Computed values

Σ = 5 (210) symmetric tilt boundary about [001] in fcc copper decorated with substitutional scandium, one Sc atom per 0.14 nm² of GB area, tension normal to the GB at 0 K, lateral lattice parameters fixed, 30-site bicrystal, minimum width 3.6 Å, GB spacing 12 Å by RPBE (remark: not checked against measurements) -> last normal stress before it first gives way 8.5 GPa
gaseous HOCO, name: hydroxyformyl radical by binary-encounter-Bethe (BEB) theory on G0W0 levels//ωB97X-D3(BJ) (remark: this method missed its lab check) -> peak total electron-impact ionization cross section 4.95 Å²
amorphous In-Ga-Zn oxide (In:Ga:Zn = 2:1:3), O atom (neighbours Ga at 1.86 Å (which has 4 O), Ga at 1.96 Å (5 O), In at 2.24 Å (6 O), Ga at 2.33 Å (5 O)), defect-free, quenched sample 1, 1 eV broadening, energy scale calibrated to ZnO's measured peak by r2SCAN with a full core hole (remark: not checked against measurements; a learned potential made the glass) -> peak cross-section of the O K-edge absorption (1st of 2 peaks) 1.34 Mb, peak cross-section of the O K-edge absorption (2nd of 2 peaks) 0.67 Mb
•Ga≡N3 defect near the Al₂SiO₅/GaN(0001) interface, 0.9 Å into the GaN from interface 1, the Ga face, (0001), of GaN against Al2SiO5, total charge 0, reaction: among the atoms of Ga• + H2, a step that breaks H-H and forms Ga-H by RPBE (remark: one path at one site in one model; not checked against measurements) -> energy of the initial state relative to the neutral dangling bond alone and H2 in the gas 1.46 eV
clean Si(001)-2×1, strained by −3.0% in its plane, reaction Pb (adatom) + Si (top layer) → Pb (top layer) + Si (adatom) (incorporation of an adatom), 2.22 nm² cell by RPBE//r2SCAN+rVV10 (remark: not checked against measurements) -> incorporation energy (negative if favourable) 0.47 eV
Be_i in amorphous Ru₅₀Zr₅₀, relaxed from the largest voids, site-averaged by PBEsol on r2SCAN geometries (remark: the same calculation in r2SCAN missed its lab check; a learned potential made the glass; some hops end in hardly any well; single hops understate the barrier to diffusion) -> barrier of the easiest single hop 1.15 eV
an antiparallel bilayer of GaSe-type AlS on HfS2 in AbC BaaB stacking, sites lettered from the bottom, anions in capitals, strained to a common lattice by rev-vdW-DF2 (remark: not checked against measurements) -> calculated band gap 0.93 eV
a-InGaZnO₄ with 6.9 surface OH sites per nm², band of the antisymmetric W-F stretch of F bonded to W (mixed with the Ga-O stretch of OH bonded to Ga and In; 2 modes per cell) at the reacting site after the step O-H* + O-WF5* → (O)2WF4* + HF (earlier: WF6 binds at O-H and loses F as HF), A_cell = 1.2 nm² by r2SCAN+rVV10 (remark: one small patch, and a learned potential made the glass; the product may have lower forms) -> mean length of the stretching bonds 1.919 Å, Cartesian force constant between the bond's two atoms (along the bond) 16.2 eV/Å², share of the named motion in the band 74 %
reaction Ti(CH3)2Cp2(g) + SiCl4(g) → TiSi(s) + 6 C2H2(g) + 4 HCl(g) by ωB97M-V with measured sublimation enthalpies and rev-vdW-DF2's formation energy of the solid (remark: this method missed its lab check) -> reaction enthalpy at 298 K 15.25 eV
α-quartz silica, germanium–sodium complex (Ge_Si–Naᵢ), total magnetic moment 1 μB for q = 0 and 0 μB for q = -1, metastable configuration at q = 0 by HISS + one-dimensional multiphonon theory with HSE06 coupling (remark: it has rearranged away from the named sites; one charge is never the lowest (negative U); such values missed their lab check badly, and real capture can be far faster) -> direct multiphonon capture cross-section at 300 K (electron capture at charge 0) 9.6e-24 cm²
loss of H⁺ and H₂O from the neutral complex [Zr(C₃H₂O₄)₂(H₂O)₄] to form [Zr(C₃H₂O₄)₂(OH)(H₂O)₂]⁻ in water, ligand, in any protonation state: malonate by PBE0-D3(BJ)/SMD//B3LYP-D4 with no outer waters and a literature proton hydration energy (remark: the same calculation in ωB97M-V/SMD missed its lab check; the method's mean absolute error on like measurements is 4.1 log units) -> pKa at 25 °C -0.9
Mo₂N (dimolybdenum nitride) (I4₁/amd), sodium interstitial (Naᵢ) by optB86b-vdW on r2SCAN geometries (remark: not checked against measurements; the host's order may not be its lowest; the perfect host can distort, which makes this less sure) -> solution energy (against bulk Na) 6.32 eV
Zn4SeS3 (P-43m), W on Zn's site, an ordered alloy by r2SCAN with HSE06 band edges (remark: spin-orbit coupling matters here, and is left out; less sure for a partly filled d or f shell; the host's gap may be too narrow) -> transition level above valence band (+2/+1) 1.55 eV, transition level below conduction band (+2/+1) 1.49 eV, transition level above valence band (+1/0) 2.21 eV, transition level below conduction band (+1/0) 0.82 eV, transition level above valence band (0/-1) 2.71 eV, transition level below conduction band (0/-1) 0.33 eV
monoclinic hafnium oxide (P2₁/c), palladium-on-hafnium substitution (PdHf), charge +2, spin 1, about C1 symmetry, nucleus: O with 3 Hf at 2.06 to 2.12 Å, 4.68 Å from the atom with the most spin by hybrid DFT (HSE06) -> isotropic ¹⁷O hyperfine coupling a -6.55 MHz, axial ¹⁷O hyperfine coupling b (A∥ = a + 2b) -7.79 MHz, quadrupole coupling eQVzz/h of ¹⁷O -0.77 MHz, field-gradient asymmetry η 0.88, net spin on the atom (in its Voronoi cell) 0.091 electrons, net s spin on the atom (in its PAW sphere) 0.002 electrons
clean Ru(0001) surface, band of the antisymmetric deformation of CH3 bonded to C (the higher in wavenumber of 2 such; 3 modes per cell) at the reacting site after the step AlMe2(OiPr) → AlMe(OiPr)* + Me*, A_cell = 1.0 nm² by r2SCAN+rVV10 (remark: not checked against measurements; the product may have lower forms) -> infrared intensity (per cell, field normal to the surface) 3.6 km/mol
Ge(110), with one F on each top Ge atom, etch step (*Ge)(*GeF)GeF2 + HCl(g) → (*Ge)GeClF2 + *GeHF (HCl breaking the Ge-Ge chain bond; once the site has reacted with 1 F2), 1.36 nm² cell by HSE06-D3(BJ)//r2SCAN+rVV10 with a ωB97M-V cluster correction (remark: r2SCAN+rVV10 missed its lab check on barriers) -> activation barrier (from the adsorbed state) 1.70 eV, transition-state energy (relative to the separated reactants) 1.34 eV, reverse barrier 1.68 eV
monoclinic ZrO2 (P21/c), C on O's site next to Ge on Zr's site, charge -1, spin 1/2, on the O site with 4 Zr at a mean 2.21 Å, about C1 symmetry, nucleus: O with 3 Zr at 2.08 to 2.15 Å, 2.61 Å from the atom with the most spin by r2SCAN on HSE06 geometries (remark: this charge is never the stable one; in a test radical the isotropic part was over 25% off the all-electron value) -> isotropic ¹⁷O hyperfine coupling a -27.0 MHz, axial ¹⁷O hyperfine coupling b (A∥ = a + 2b) -11.6 MHz
2H-MoSe2 (P63/mmc), Er on Mo's site by DD-RSH-CAM (remark: a charge may not be stable; this method missed its lab check; 4f levels left out) -> transition level above valence band (-2/-3) 1.31 eV, transition level below conduction band (-2/-3) 0.08 eV
bare Re(0001), reaction SiH4 → SiH3* + H* (dissociative adsorption), 1.05 nm² cell by r2SCAN+rVV10 -> Si-H distance at the transition state (a bond that the reaction breaks) 2.20 Å, lower bound on the transition state's imaginary frequency 469 cm-1
Ti(CH₃)Cl₃* + H* → Ti(CH₃)Cl₂* + HCl* on the Si-terminated C49-TiSi₂(021) surface (lattice parameters a < c < b) by optB88-vdW//rev-vdW-DF2 (remark: this method puts whole depositions too far uphill; an adsorbed state has a lower form, perhaps behind a barrier; the surface itself rearranges) -> reaction energy (each species adsorbed separately) 0.35 eV
GaN (gallium nitride), boron–vacancy complex (BGa–VGa), charge -2, C1 symmetry, local vibrational mode: the 2nd highest of 5 found about its light atoms, in a phonon gap by DFT (r2SCAN) (remark: the defect has a further local mode, which wasn't calculated) -> share of the mode's kinetic energy (on an N 1.65 Å from the defect's B) 0.26, share of the mode's kinetic energy (on an N 1.59 Å from the defect's B) 0.20, share of the mode's kinetic energy (on the defect's B) 0.14, share of the mode's kinetic energy (on an N 1.66 Å from the defect's B) 0.13, share of the mode's kinetic energy (on an N 1.67 Å from the defect's B) 0.12
wurtzite AlN (P63mc), Sc on Al's site next to interstitial N, charge +1, spin 1, about Cs symmetry, nucleus: N with 1 N at 1.26 Å, 2 Al at 1.91 Å and 1 Sc at 2.44 Å, part of the defect, 1.26 Å from the atom with the most spin by hybrid DFT (HSE06) -> principal ¹⁴N hyperfine value (smallest in size) -11.0 MHz, principal ¹⁴N hyperfine value (middle in size) 11.2 MHz, principal ¹⁴N hyperfine value (largest in size) 25.6 MHz, core-polarization part of the isotropic ¹⁴N hyperfine coupling -18.8 MHz
PH3 adsorbed on β-Si3N4(0001) with 6.0 Si-H and 6.0 NH per nm², coverage 0.67 per nm², intact by RPBE-D3//r2SCAN+rVV10 (remark: not checked against measurements) -> adsorption energy (negative if bound) -0.28 eV
clean Ir(111) surface, band of the symmetric Ir-O stretch of O bonded to three Ir (one mode per cell) at the reacting site after the step OH* → O* + H* (earlier: OH is adsorbed alone), A_cell = 1.0 nm² by DFT-PBEsol (remark: such values missed their lab check in r2SCAN+rVV10; the product may have lower forms) -> harmonic wavenumber 532 cm-1
hydroxylated α-Al2O3(1-102), with 4.1 terminal OH and 4.1 bridging OH per nm², after adsorbing 3.3 HCl per nm², reaction HCl(g) → HCl(surface, split or whole), A = 1.22 nm² per surface cell by HSE06//r2SCAN+rVV10 (remark: not checked against measurements; the starting surface has a lower form) -> mean reaction energy (from zero up to this coverage) -1.78 eV, mean reaction energy (from 1.6 per nm² up to this coverage) -1.56 eV
splitting of surface-bound SiCl₂N(CH₃)₂ into surface-bound N(CH₃)₂ and SiCl₂ on the Si-terminated (210) face of HfSi (b shortest, a longest) by harmonic transition-state theory on rev-vdW-DF2 (remark: this method missed its lab check on barriers) -> log10 of the forward rate constant in s⁻¹ (200 °C) 6.3, log10 of the forward rate constant in s⁻¹ (300 °C) 7.6, log10 of the forward rate constant in s⁻¹ (400 °C) 8.5, log10 of the backward rate constant in s⁻¹ (300 °C, per site at unit coverages) 8.9
Si (silicon), platinum–oxygen complex (Pt_Si–Oᵢ), most stable configuration of each charge state by hybrid DFT (HSE06) -> transition level above the valence band top at a hydrostatic volume change of -1.5% (0/-1) 0.950 eV, transition level above the valence band top at a hydrostatic volume change of +1.5% (0/-1) 0.940 eV, transition level above the valence band top at +2% biaxial strain in the (001) plane in the most favourable orientation (0/-1) 0.769 eV, transition level above the valence band top at -1% strain under uniaxial stress along [110] in the most favourable orientation (0/-1) 0.936 eV, transition level above the valence band top at +1% strain under uniaxial stress along [110] in the most favourable orientation (0/-1) 0.915 eV
near-interface oxygen vacancy in the HfO₂/Ga-terminated GaAs(001) stack, 0.4 Å into the amorphous HfO2 from interface 2, the lower cation-terminated (001) face of GaAs against HfO2, at a site bonded to 2 Ga + 1 Hf by TASK (remark: one site in one model; a lower structure may be missing; the same calculation in HSE06 missed its lab check) -> effective correlation energy U (charge +1) -0.64 eV
amorphous In-Ga-Zn oxide (In:Ga:Zn = 5:1:6), O atom (bonded to 2 In, 1 Ga and 1 Zn; 2.85 Å from the defect) at an O vacancy with one H 2.7 Å away (charge -1; as H on metal; the missing O was bonded to 1 In and 3 Zn; the metals nearest to the vacant site are Zn at 1.6 Å, Zn at 1.8 Å, In at 2.0 Å, Zn at 2.2 Å and Zn at 3.1 Å) by DFT (r2SCAN) (remark: not checked against measurements; a learned potential made the glass; it may ionize in a larger cell; metals trap two of the electrons, and in HSE06 such forms are almost never as stable as charge +1; without the cell's charged background, about 0.2 eV higher per unit of positive charge; with the core hole its sign may differ) -> initial-state O 1s binding-energy shift (relative to its element's mean in the defect-free film) 0.09 eV, initial-state O 1s binding-energy shift (relative to the same atom without the defect) -0.10 eV
a single Si adatom on Au(111) by RPBE (remark: the same calculation in r2SCAN+rVV10 missed its lab check on barriers) -> hopping diffusion barrier in the easiest direction 0.160 eV
V_Zn near the a-HfO₂/a-InGaZn₄O₇ interface, at a depth of 2.2 Å in amorphous InGaZn₄O₇ from interface 1 by DFT (r2SCAN) (remark: one site in one model; a metastable level in HSE06; the glass itself may hold the carrier; the defect moves or rebonds away from this site; includes a wider rearrangement of the stack; the same calculation in HSE06 missed its lab check) -> transition level above valence band of amorphous InGaZn4O7 (+1/0) 0.82 eV
reaction Al(N(CH3)2)3* → Al(N(CH3)2)2* + N(CH3)2* on Al-terminated θ-CuAl2(001) precovered with 15.9 Al per nm², lateral cell area: 1.83 nm² by r2SCAN+rVV10//rev-vdW-DF2 (remark: the same calculation in rev-vdW-DF2 missed its lab check on clean surfaces' barriers; the surface itself rearranges) -> energy of the transition state relative to the gas-phase reactant -2.22 eV, energy of the transition state less that on the clean surface, both relative to the gas -0.39 eV